| compound | case | method | remark | binding energy (positive if bound) relative to interstitial F 6.0 Å into the amorphous HfO2 (Fermi level at the CBM of Si) [eV] |
|---|---|---|---|---|
| O vacancy with added F near the HfO2/Si(001) interface | interface 1 (upper Si(001) against HfO2) + 6.5 Å into a-HfO2 | HSE06 | one site in one model; not checked against measurements | 1.99 |